| Compound | Symmetry | Case | Method | Shear elastic modulus [GPa] | Young's modulus [GPa] | measured |
|---|---|---|---|---|---|---|
| Al3BC3 | Pnma | - | r²SCAN | 67 | 176 | Al3BC3 (phase not stated): shear modulus = 64 GPa (ceramic), Young's modulus = 163 GPa (ceramic) |
| tetragonal NdMn2GeSi | I4mm, #107 | - | r²SCAN | 62 | 150 | - |
| Ca3LaNi2Co2N4 | Cmm2 | - | r²SCAN | 54 | 138 | - |
| tetragonal Mg3V5O8 | P4_2/mmc, #131 | - | r2SCAN+U | 112 | 279 | - |
| α-FeF3 | - | - | r2SCAN+U | 37 | 74 | - |
| Laves phase Ti2Ni3Si | - | - | r²SCAN | 107 | 272 | - |
| hexagonal NaCaAs | P-62m, #189 | - | r²SCAN | 32 | 76 | - |
| trigonal LuY7Cu8Ge8 | P3m1, #156 | no spin | r2SCAN+rVV10 | 49.6 | 125 | - |
| SiB10P10 | I41md | - | PBEsol | 154 | 352 | - |
| triclinic Li2C2O4·8H2O | P-1, #2 | - | r2SCAN+rVV10 | 14.9 | 37.8 | - |
| monoclinic Mn3Pd7 | C2/m, #12 | - | r²SCAN | 57 | 153 | - |
| tetragonal MgGaAlSnAs4 | I-4, #82 | - | r2SCAN+rVV10 | 33 | 84 | - |
| NiGa | P213 | - | r²SCAN | 71 | 186 | - |
| tetragonal V6InGa | P4/mmm, #123 | - | r²SCAN | 63 | 164 | - |
| tetragonal Mn2Pd4As | P-4m2, #115 | - | r²SCAN | 41 | 112 | - |
| Ce2MnN3 | Immm | - | r²SCAN | 105 | 258 | - |
| cubic TiTaMn2 | Fm-3m, #225 | - | r²SCAN | 85 | 224 | - |
| orthorhombic Na2PdTe2 | Cmc2_1, #36 | - | r2SCAN+rVV10 | 10.7 | 28.6 | - |
| W4B6O15 | R3 | - | r2SCAN+U | 37 | 93 | - |
| tetragonal ClF5 | I4, #79 | - | r²SCAN | 3 | 8 | - |
| orthorhombic Ni3CuCd4Zn4 | Amm2, #38 | - | r2SCAN+rVV10 | 47 | 124 | - |
| CrPt3Si2 | P-62m | - | r²SCAN | 70 | 187 | - |
| tetragonal V9Mn12InGa2 | I4/mmm, #139 | - | r²SCAN | 80 | 188 | - |
| monoclinic BeAlBO4 | Pc, #7 | - | r²SCAN | 103 | 256 | - |